Calculated properties

When CaMgAgAuZn (C222_1) is calculated with MS1, the volume is 21.2 Å³ per atom.

When NbMoSe3Te (P3m1) (-1% biaxial strain in the (0001) plane) is calculated with rVV10, the volume is 23.0 Å³ per atom.